{"compound": "monoclinic ZnAu11Ba", "space_group": "C2/m, #12", "method": "r2SCAN", "real part of the dielectric function at 633 nm": -12, "imaginary part of the dielectric constant at a wavelength of 633 nm": 12}
{"compound": "monoclinic CdSbSe2Cl", "space_group": "C2/m, #12", "method": "r2SCAN+rVV10", "⟨V_Bader⟩(Cd) [Å³]": 17.2, "⟨V_Bader⟩(Sb) [Å³]": 24.3, "⟨V_Bader⟩(Se) [Å³]": 29.0, "⟨V_Bader⟩(Cl) [Å³]": 31.4}